First-principles data

Formula	Symmetry	System	Method	Conduction-band effective mass [m0]
Ca2TiSiO6	Fm-3m	+3% biaxial strain in the (001) plane	PBE	1.06
PbZn4S5	R3m	-	PW91	0.97
GeRb2Se3	C2/m, no. 12	-1.5% biaxial strain in the (001) plane	LDA	0.83
Al5As6In2P	Cm, no. 8	+5.4% shear strain between [100] and [010]	r2SCAN	0.35